First-principles data

DFT (r2SCAN) gives PbGe2O6 (P-31m) an average Bader volume of Pb of 13.8 Å3, an average Bader volume of Ge of 5.9 Å3 and an average Bader volume of O of 11.9 Å3.